Simulation summary

| Compound | Space group | Case | Functional | Remark | Result |
|---|---|---|---|---|---|
| Al4Sb3As | P-43m | interstitial Zn, an ordered alloy | DD-RSH-CAM | a charge may not be stable; a lower state may be missing; spin-orbit coupling matters here, and is left out; this method missed its lab check | transition level above valence band (+2/+1) 0.30 eV; transition level below conduction band (+2/+1) 1.17 eV |
| corundum (aluminum oxide) | - | La–Zr complex (La<sub>Al</sub>–Zr<sub>Al</sub>), in its lowest form at each charge | HSE06 hybrid DFT | its two charges lie on unlike sites or axes; not checked against measurements | transition level above valence band (0/-1) 7.02 eV; pressure coefficient of the transition level's height above the valence band (0/-1) 20 meV/GPa; pressure coefficient of the transition level's depth below the conduction band (0/-1) 31 meV/GPa |
| α-quartz SiO2 | P3221 | C on Si's site next to F on O's site, net spin 0 μB at charge +1 and 1 μB at charge 0, in a metastable form at charge +1 | DD-r2SCAN | it has rearranged away from the named sites | transition level above valence band (+1/0) 6.53 eV; transition level below conduction band (+1/0) 4.05 eV |
| m-hafnia | - | Ti–Y complex (Ti<sub>Hf</sub>–Y<sub>Hf</sub>), in its lowest form at each charge | DD-r2SCAN | the pair may not be bound; not checked against measurements | transition level above valence band (-1/-2) 4.43 eV; pressure coefficient of the transition level's height above the valence band (-1/-2) 26 meV/GPa; pressure coefficient of the transition level's depth below the conduction band (-1/-2) -18 meV/GPa |
| W_Te in free-standing monolayer 2H-MoTe<sub>2</sub> | - | - | rev-vdW-DF2 | such values missed their lab check | transition level above valence band (0/-1) 0.89 eV; transition level below conduction band (0/-1) 0.22 eV; transition level relative to the vacuum level (0/-1) -4.19 eV; transition level above valence band (-1/-2) 1.68 eV; transition level below conduction band (-1/-2) -0.57 eV; transition level relative to the vacuum level (-1/-2) -3.40 eV |
| Au adsorbed on free-standing single-layer WSi<sub>2</sub>N<sub>4</sub> | - | - | HSE06 hybrid DFT | such values missed their lab check | transition level above valence band (+1/0) -0.16 eV; transition level below conduction band (+1/0) 2.80 eV; transition level relative to the vacuum level (+1/0) -5.64 eV; transition level above valence band (0/-1) 1.29 eV; transition level below conduction band (0/-1) 1.35 eV; transition level relative to the vacuum level (0/-1) -4.19 eV |
| zirconium silicate (ZrSiO<sub>4</sub>) | I4<sub>1</sub>/amd, tetragonal | Al–vacancy complex (Al<sub>Si</sub>–V<sub>O</sub>), in its lowest form at each charge | HSE06 hybrid DFT | not checked against measurements | transition level above valence band (+1/0) 3.94 eV; pressure coefficient of the transition level's height above the valence band (+1/0) -11 meV/GPa; pressure coefficient of the transition level's depth below the conduction band (+1/0) 38 meV/GPa |
| ordered Hf<sub>0.5</sub>Zr<sub>0.5</sub>O<sub>2</sub> | Cmmm, orthorhombic | substitutional Pd on the Zr site (Pd<sub>Zr</sub>) | HSE06 hybrid DFT | less sure for a partly filled d or f shell; a charge may not be stable; the host's gap may be too narrow | transition level above valence band (0/-1) 2.28 eV; transition level below conduction band (0/-1) 3.08 eV; transition level above valence band (-1/-2) 2.46 eV; transition level below conduction band (-1/-2) 2.90 eV |
| beta-Ga2O3 | C2/m | Se on O's site, on the O site with 4 Ga neighbours at a mean 2.01 Å, net spin 0 μB at charge +4 and 1 μB at charge +3, in a metastable form at charge +3 | r2SCAN meta-GGA | it has rearranged away from the named sites; one charge is never the lowest (negative U); an unsure charge correction; this method missed its lab check | transition level above valence band (+4/+3) 1.28 eV; transition level below conduction band (+4/+3) 1.74 eV |
| Al<sub>7</sub>BN<sub>8</sub> | Cm, monoclinic | substitutional Pd on the B site (Pd<sub>B</sub>), an ordered alloy | HSE06 hybrid DFT | less sure for a partly filled d or f shell; the host's gap may be too narrow | transition level above valence band (+1/0) 0.95 eV; transition level below conduction band (+1/0) 4.09 eV; transition level above valence band (0/-1) 1.83 eV; transition level below conduction band (0/-1) 3.21 eV; transition level above valence band (-1/-2) 2.76 eV; transition level below conduction band (-1/-2) 2.28 eV |
| IGZO (InGaZnO<sub>4</sub>) | P2/m, monoclinic | Al–O complex (Al<sub>Zn</sub>–O<sub>i</sub>), with its cations ordered, net spin 1 μB at charge 0 and 0 μB at charge -1 | r2SCAN meta-GGA | one charge is never the lowest (negative U); this method missed its lab check | transition level above valence band (0/-1) 0.98 eV; transition level below conduction band (0/-1) 0.81 eV |
| ordered Ga<sub>0.125</sub>Al<sub>0.875</sub>N | Cm, monoclinic | substitutional Pt on the Ga site (Pt<sub>Ga</sub>), an ordered alloy | r2SCAN with HSE06 band edges | spin-orbit coupling matters here, and is left out; less sure for a partly filled d or f shell; a charge may not be stable; an unsure finite-size correction; the host's gap may be too narrow | transition level above valence band (+3/+2) 0.10 eV; transition level below conduction band (+3/+2) 5.12 eV |
| YAG (YAG) | Ia-3d, cubic | Cl interstitial defect (Cl<sub>i</sub>) | DD-RSH-CAM | a lower state may be missing; an unsure finite-size correction; the carriers may be the host's own; a charge may not be stable; the host's gap may be too wide; this method missed its lab check | transition level above valence band (+5/+3) 1.12 eV; transition level below conduction band (+5/+3) 6.96 eV |
| zircon-type hafnium silicate | - | Y–H complex (Y<sub>Hf</sub>–H<sub>i</sub>), in its lowest form at each charge | DD-r2SCAN | the pair may not be bound; not checked against measurements | transition level above valence band (0/-2) 5.97 eV; pressure coefficient of the transition level's height above the valence band (0/-2) 7 meV/GPa; pressure coefficient of the transition level's depth below the conduction band (0/-2) 17 meV/GPa |
| interstitial Co in amorphous ZrSiO<sub>4</sub> | - | mean over cells' lowest sites | r2SCAN meta-GGA | not checked against measurements; a learned potential made the glass; charge or spin leaves the guest in some cells | transition level above valence band (+1/0) 3.50 eV; transition level above valence band (0/-1) 3.99 eV |
| an extra Ga atom in amorphous SiO2 of low density | - | mean over cells' lowest sites | PBEsol on r2SCAN geometries | not checked against measurements; the glass is a bond-switching model | transition level above valence band (+1/0) 4.54 eV |